Computed values

When a Ga atom (bonded to 5 O at 1.87 to 2.04 Å) in amorphous In-Ga-Zn oxide (In:Ga:Zn = 2:1:2) (defect-free, quenched sample 2) is calculated with r²SCAN (remark: such values missed their lab check; a learned potential made the glass), the NQCC C_Q for Ga-71 is 13.1 MHz and the quadrupolar asymmetry parameter ηQ is 0.86. We ran LAK on r2SCAN geometries on an O atom (bonded to 1 In, 1 Ga and 2 Zn; 3.92 Å from the defect) at interstitial H (charge -1; as a hydroxyl; nearest metals Ga at 2.5 Å, In at 2.8 Å, Zn at 2.8 Å, Zn at 3.2 Å and Ga at 3.3 Å) in In-Ga-Zn oxide (amorphous, 3:1:2 metal atomic ratio) (remark: such values missed their lab check; a learned potential made the glass; it may ionize in a larger cell; metals trap two of the electrons, and in HSE06 such forms are almost never as stable as charge +1) and found that its ¹⁷O QCC (C_Q) is 1.73 MHz. We ran PBE0-D3(BJ)/SMD//B3LYP-D4 with 12 explicit outer waters on the aqueous equilibrium [MoO2(C6H4O2)(OH)(H2O)]⁻ ⇌ [MoO3(C6H4O2)]²⁻ + H2O + H⁺ (ligand, in any protonation state: catecholate) (remark: the same calculation in ωB97M-V/SMD missed its lab check; the method's mean absolute error on like measurements is 2.2 log units) and found that its pKa (25 °C) is 3.6. When magnesium-doped HfO₂ in the polar Pca2_1 phase, Mg on 3.12% of cation sites with compensating V_O on 1.56% of O sites (film orientation (111), biaxial strain +1%, one Hf₃₁MgO₆₃ SQS, switching path: uniform, polar ↔ spacer layer swap) is calculated with r2SCAN+rVV10 (remark: not checked against measurements), the energy of the polarization-reversed state with respect to the starting state, for a fixed dopant arrangement is 14.5 meV per formula unit, the spontaneous polarization Ps (half the switched charge along c) is 48.7 μC/cm² and the spontaneous polarization along the film normal is 28.1 μC/cm². When the gas-phase dissociation AlMe2(NMe3)⁺ → AlMe(NMe3) + CH3⁺ is calculated with ωB97M-V//ωB97X-D3(BJ) (remark: not checked against measurements), the dissociation energy at 0 K is 7.46 eV. When gaseous In(hfac) (name: (hexafluoroacetylacetonato)indium) is calculated with ωB97M-V//ωB97X-D3(BJ) (remark: not checked against measurements), the IP_vert is 9.61 eV, the ionization energy (adiabatic) is 8.90 eV, the vertical electron affinity (VEA) is 0.96 eV, the EA (adiabatic) is 1.57 eV and the first VDE of the corresponding monoanion is 2.10 eV. When substitutional manganese (MnAg) in face-centered cubic metallic silver is calculated with RPBE, the local magnetic moment on the solute atom is 4.3 μ_B and the defect-induced magnetic moment change ΔM is 4.4 μ_B. We ran HSE06 on r2SCAN geometries on an O atom (neighbours Zn at 1.96 Å (which has 4 O), Zn at 2.02 Å (4 O), In at 2.26 Å (5 O), In at 2.27 Å (6 O); 2.52 Å from the defect) at an O vacancy (charge +2; the missing O was bonded to 2 In and 1 Zn; nearest metals In at 2.1 Å, Zn at 2.2 Å, In at 2.3 Å, Zn at 2.9 Å and In at 2.9 Å) in amorphous In-Zn-O with In:Zn = 1:1 (remark: such values missed their lab check; a learned potential made the glass) and found that its ¹⁷O QCC (C_Q) is -3.02 MHz and its quadrupolar asymmetry parameter ηQ is 0.38. We ran transition-state theory on rev-vdW-DF2//r2SCAN+rVV10 on the reaction [C2H5O]* + HfI4 → I* + [C2H5O]HfI3 at a full inhibitor layer of ethanol (bound by EtOH + OH* → C2H5O* + H2O; 5.9 per nm²), less one molecule per cell, on a-HfO₂ slab with 6.7 surface OH per nm² (1.19 nm² periodic slab, gas held at 10 Pa) (remark: not checked against measurements; a lower path may exist; from a constrained structure, not a true saddle; in the adsorbed product the ligand only bridges to the surface; one patch of a glass that a learned potential made; the top may be a constrained point on the way into the layer; with estimated vibrations) and found that its decadic logarithm of the reverse reaction rate constant, k in s⁻¹, at 250 °C is 0.4. When aqueous-phase Si–N bond breaking by HF in silicon nitride modeled by the Si(NH₂)₃-NH₂ cluster (associative pathway, 3 additional explicit waters, etchant concentration 1 mol/L) is calculated with ωB97M-V/SMD//B3LYP-D4 (remark: this method missed its lab check), the G_rel of the reactant complex (RC) at 25 °C, with the infinitely separated reactants set to zero is -1.8 kJ/mol, the Gibbs energy of activation Δ‡G for TS1 measured from the isolated reactants (formation of the Si-F bond, 25 °C) is 5.6 kJ/mol, the relative Gibbs energy of the intermediate adduct (25 °C, separated reactants taken as zero) is -48.8 kJ/mol, the free energy of the second transition state (Si–N bond breaking) relative to the isolated reactants at 25 °C is -32.3 kJ/mol and the G(product complex) − G(separated reactants) at 25 °C is -97.4 kJ/mol. We ran GGA-PBEsol on ZrO₂ in the monoclinic P21/c phase (film constrained in plane to the (001) net of the polar phase, biaxially strained by +3%, in its own energetically favored orientation) (remark: not checked against measurements) and found that its energy relative to the polar orthorhombic Pca2_1 film is -115.5 meV per formula unit. We ran r²SCAN on wurtzite GaN doped with 8.33% Sc on the cation sites ((0001) film, εxx = εyy = 0%, single SQS cell (Ga₄₄Sc₄N₄₈), single ferroelectric domain) (remark: the same calculation in r2SCAN+rVV10 missed its lab check) and found that its piezoelectric charge constant d33,f of a clamped film, perpendicular to the film plane is 2.64 pm/V.